DFT results

LAK on r²SCAN geometries gives an O atom (bonded to 4 In; 3.72 Å from the defect) at an O vacancy holding two H (charge 0; as two H on metals; the missing O was bonded to 3 In and 1 Zn; nearest metals In at 2.1 Å, In at 2.3 Å, Zn at 2.3 Å, In at 2.4 Å and Zn at 2.9 Å) in InGaZnO4 (amorphous) (remark: such values missed their lab check; a learned potential made the glass; includes a lasting rearrangement of the glass) a NQCC C_Q for ¹⁷O of -1.12 MHz.

r²SCAN gives an O atom (bonded to 1 In, 1 Ga and 1 Zn at 1.89 to 2.07 Å) in amorphous In-Ga-Zn oxide (In:Ga:Zn = 3:1:2) (defect-free, quenched sample 2) (remark: such values missed their lab check; a learned potential made the glass) a NQCC C_Q for ¹⁷O of 4.42 MHz and an asymmetry ηQ of the quadrupole coupling tensor of 0.35.